First-principles data

GGA-PBE run on ordered In0.5Al0.5Sb (P3m1), -1.2% biaxial strain parallel to (0001) (remark: without LO-TO splitting) finished: highest zone-center phonon = 299 cm-1